We ran DFT-HSE06 on missing O atom near the interface of amorphous HfO2 with amorphous InGaZn4O7 (site in the amorphous InGaZn4O7 film, 4.0 Å off interface 2, bonds to 1 gallium and 2 zinc) (remark: one site in one model; a metastable level; the glass itself may hold the carrier; this method missed its lab check) and found that its Fermi level above the amorphous InGaZn4O7 VBM at which charge states +1 and 0 have equal formation energy is 2.20 eV, its CTL (+1/0) depth below the a-InGaZn4O7 CBM is 0.27 eV, its Fermi level above the amorphous HfO2 VBM at which charge states +1 and 0 have equal formation energy is 2.23 eV and its CTL (+1/0) depth below the a-HfO2 CBM is 3.32 eV.
We ran DFT-r2SCAN on interstitial oxygen near the interface between amorphous Al2O3 and the underlying amorphous InGaZn4O7 (within amorphous Al2O3, 5.4 Å off interface 2, attached to 1 O in charge state q = +2, to 4 Al in charge state q = -2) (remark: one site in one model; the glass itself may hold the carrier; the defect moves or rebonds away from this site; not converged with the cell's size; its depth differs with its charge; the same calculation in HSE06 missed its lab check) and found that its Fermi level above the amorphous InGaZn4O7 VBM at which charge states 0 and -2 have equal formation energy is 0.95 eV.